DFT results

* trigonal Ga8Li19C48 (P-3m1): r2SCAN+rVV10 net magnetization 0.00 Bohr magnetons per atom